Simulation summary

DFT (PBEsol) run on ordered In₀.₅Ga₀.₅As₀.₇₅Sb₀.₂₅ (Pmm2), Hg replacing Ga (HgGa) (next to 4 As), site fraction 1/8 finished: substitution energy = 0.9 eV
r2SCAN meta-GGA run on CaRuSn(100) surface (P4/nmm), 11.3 Å thick finished: electronic DOS in a window of about ±0.2 eV centered on the Fermi energy = 0.541 states/eV per atom
BEEF-vdW run on Rb₂PdF₆(111) surface (Fm3̄m), 4.9 Å thick finished: calculated minimum direct band gap = 2.567 eV
HSE06 hybrid DFT run on BaMgSiS4 (P21/m), neutral S vacancy (site 1 of 3), 28-atom cell, from the pure elements finished: energy of formation = 2.3 eV